Calculated properties

Crystal & Space group & Functional & Result \\
\hline
sulfur(IV) chloride (SCl4) & P-1, triclinic & r²SCAN+D4 & ρ_calc 1.99 g/cm3 \\
AuBrS2 & C2/m, monoclinic & r²SCAN+rVV10 & ρ_calc 6.13 g/cm3; signed distance to the hull of all other phases (positive above) 84 meV atom⁻¹; crystal binding energy relative to isolated atoms 2.87 eV per atom \\
RuScZn2 & Fm-3m, cubic & r²SCAN & ρ_calc 7.61 g/cm3; crystal binding energy relative to isolated atoms 3.59 eV per atom; total DOS at the Fermi energy 1.04 per eV per atom \\
Ru2FeAl & Fm-3m & r²SCAN+rVV10 & ρ_calc 9.11 g/cm3; signed distance to the hull of all other phases (positive above) -8 meV atom⁻¹; crystal binding energy relative to isolated atoms 5.89 eV per atom; total DOS at the Fermi energy 0.56 per eV per atom \\